First-principles data

La4MgNi (F-43m, no. 216) / r²SCAN / unsigned quadrupole coupling constant (QCC) of Ni 27.1 MHz / frequency of the uppermost Ni NQR line 13.5 MHz
MgIn2F4 (I4/mmm) / r²SCAN / unsigned quadrupole coupling constant (QCC) of In 38.8 MHz / frequency of the uppermost In NQR line 6.46 MHz
Cs4NaNp3O12 (I4/mmm, no. 139) / r2SCAN+U / unsigned quadrupole coupling constant (QCC) of Na 0.123 MHz / frequency of the uppermost Na NQR line 0.062 MHz
K5NaO2Br2 (Amm2) / r2SCAN+rVV10 / unsigned quadrupole coupling constant (QCC) of O 0.837 MHz / frequency of the uppermost O NQR line 0.251 MHz
CuGdSnTe3 (Cmcm, no. 63) / r2SCAN+rVV10 / unsigned quadrupole coupling constant (QCC) of Cu 2.81 MHz / frequency of the uppermost Cu NQR line 1.42 MHz / V_zz(Sn) -4.80 ×10²¹ V/m² / EFG asymmetry parameter η at the Sn site 0.55
CsRbPb2Bi2 (Imm2) / r2SCAN+rVV10 / unsigned quadrupole coupling constant (QCC) of Bi 607 MHz / frequency of the uppermost Bi NQR line 98.9 MHz
C2LaLiN4 (P21/m, no. 11) / r²SCAN / unsigned quadrupole coupling constant (QCC) of La 61.3 MHz / frequency of the uppermost La NQR line 13.0 MHz
Fr2CuCrS4 (Fddd) / r2SCAN+rVV10 / unsigned quadrupole coupling constant (QCC) of S 8.68 MHz / frequency of the uppermost S NQR line 4.37 MHz